Within r2SCAN+rVV10, Nb3Cu2 (space group No. 139) is found to have a transport spin polarisation Pt (negative for minority spin) of 0.00 %, a vF (rms) of 4.99 10⁵ m/s, a lowest Drude plasma frequency in any crystal direction of 4.36 eV, a ρλ of 10.4 10⁻¹⁶ Ω m², a best-axis ρλ product of 9.0 10⁻¹⁶ Ω m² and a resistivity scaling figure of merit ρ0 × λ (worst axis) of 15.2 10⁻¹⁶ Ω m². Within r2SCAN+D4, ZrGeTe (space group No. 129) is found to have a transport spin polarisation Pt (negative for minority spin) of 0.00 %, a vF (rms) of 7.22 10⁵ m/s, an intraband plasma frequency for a-axis polarisation of 3.94 eV, a plasma frequency for light polarized along b of 3.94 eV, a c-axis plasma frequency of 1.33 eV and a lowest Drude plasma frequency in any crystal direction of 1.33 eV. Within r2SCAN+rVV10, CaAg3Ge (space group No. 129) is found to have a transport spin polarisation Pt (negative for minority spin) of 0.00 %, a vF (rms) of 6.15 10⁵ m/s, a lowest Drude plasma frequency in any crystal direction of 3.57 eV, a ρλ of 18.6 10⁻¹⁶ Ω m², a best-axis ρλ product of 11.9 10⁻¹⁶ Ω m² and a resistivity scaling figure of merit ρ0 × λ (worst axis) of 25.9 10⁻¹⁶ Ω m². Within r2SCAN+rVV10, SnSbSe3 (space group No. 160) is found to have a transport spin polarisation Pt (negative for minority spin) of 0.00 %, a vF (rms) of 4.05 10⁵ m/s, a lowest Drude plasma frequency in any crystal direction of 2.97 eV, a ρλ of 22.1 10⁻¹⁶ Ω m², a best-axis ρλ product of 21.3 10⁻¹⁶ Ω m² and a resistivity scaling figure of merit ρ0 × λ (worst axis) of 23.8 10⁻¹⁶ Ω m². LiTa2Se4 (space group No. 164) was studied in r2SCAN+rVV10, where its transport spin polarisation Pt (negative for minority spin) equals 0.00 %, its vF (rms) equals 3.40 10⁵ m/s, its lowest Drude plasma frequency in any crystal direction equals 0.83 eV, its ρλ equals 27.0 10⁻¹⁶ Ω m², its best-axis ρλ product equals 18.8 10⁻¹⁶ Ω m² and its resistivity scaling figure of merit ρ0 × λ (worst axis) equals 207.4 10⁻¹⁶ Ω m². Within r2SCAN+rVV10, KNi3S3 (space group No. 176) is found to have a transport spin polarisation Pt (negative for minority spin) of 0.00 %, a vF (rms) of 6.84 10⁵ m/s, a lowest Drude plasma frequency in any crystal direction of 0.44 eV, a ρλ of 57.5 10⁻¹⁶ Ω m², a best-axis ρλ product of 19.6 10⁻¹⁶ Ω m² and an intraband plasma frequency for a-axis polarisation of 0.44 eV. Sc2InTe (space group No. 166) was studied in r2SCAN meta-GGA, where its transport spin polarisation Pt (negative for minority spin) equals 0.00 %, its lowest Drude plasma frequency in any crystal direction equals 2.58 eV, its maximum plasma frequency over all directions equals 3.45 eV, its ρλ equals 22.8 10⁻¹⁶ Ω m², its best-axis ρλ product equals 19.3 10⁻¹⁶ Ω m² and its resistivity scaling figure of merit ρ0 × λ (worst axis) equals 35.5 10⁻¹⁶ Ω m². Hf5ZrN3 (space group C2/m) was studied in r2SCAN meta-GGA, where its transport spin polarisation Pt (negative for minority spin) equals 0.00 %, its lowest Drude plasma frequency in any crystal direction equals 3.06 eV, its maximum plasma frequency over all directions equals 5.28 eV, its ρλ equals 15.6 10⁻¹⁶ Ω m², its best-axis ρλ product equals 9.0 10⁻¹⁶ Ω m² and its resistivity scaling figure of merit ρ0 × λ (worst axis) equals 25.3 10⁻¹⁶ Ω m². ZrWTc2 (space group No. 225) was studied in r2SCAN meta-GGA, where its transport spin polarisation Pt (negative for minority spin) equals 0.00 %, its lowest Drude plasma frequency in any crystal direction equals 4.18 eV, its maximum plasma frequency over all directions equals 4.18 eV, its ρλ equals 19.3 10⁻¹⁶ Ω m², its best-axis ρλ product equals 19.3 10⁻¹⁶ Ω m² and its resistivity scaling figure of merit ρ0 × λ (worst axis) equals 19.3 10⁻¹⁶ Ω m². Mg2HfZr2 (space group No. 139) was studied in r2SCAN meta-GGA, where its transport spin polarisation Pt (negative for minority spin) equals 0.00 %, its lowest Drude plasma frequency in any crystal direction equals 2.94 eV, its maximum plasma frequency over all directions equals 4.25 eV, its ρλ equals 15.7 10⁻¹⁶ Ω m², its best-axis ρλ product equals 12.8 10⁻¹⁶ Ω m² and its resistivity scaling figure of merit ρ0 × λ (worst axis) equals 28.5 10⁻¹⁶ Ω m². Within r2SCAN meta-GGA, KCo4Sb12 (space group Im-3) is found to have a transport spin polarisation Pt (negative for minority spin) of 100 %, a lowest Drude plasma frequency in any crystal direction of 1.62 eV, a maximum plasma frequency over all directions of 1.62 eV, a ρλ of 64.7 10⁻¹⁶ Ω m², a best-axis ρλ product of 64.7 10⁻¹⁶ Ω m² and a resistivity scaling figure of merit ρ0 × λ (worst axis) of 64.7 10⁻¹⁶ Ω m². L12 Cu3Au was studied in r2SCAN meta-GGA, where its transport spin polarisation Pt (negative for minority spin) equals 0.00 %, its lowest Drude plasma frequency in any crystal direction equals 7.58 eV, its maximum plasma frequency over all directions equals 7.58 eV, its ρλ equals 9.4 10⁻¹⁶ Ω m², its best-axis ρλ product equals 9.4 10⁻¹⁶ Ω m² and its resistivity scaling figure of merit ρ0 × λ (worst axis) equals 9.4 10⁻¹⁶ Ω m².